An In atom (bonded to 5 O; 3.91 Å from the defect) at an O vacancy holding one H (charge +1; as H on metal; the missing O was bonded to 2 In and 1 Ga; nearest metals Ga at 1.9 Å, In at 2.1 Å, In at 2.5 Å, Ga at 3.3 Å and In at 3.7 Å) in amorphous InGaZnO4 of low density (4.75 g/cm³) was studied in HSE06 on r²SCAN geometries (remark: such values missed their lab check, which had only other elements; a learned potential made the glass; the sign means little, as η is near 1), where its ¹¹⁵In nuclear quadrupole coupling constant (C_Q) equals -245 MHz.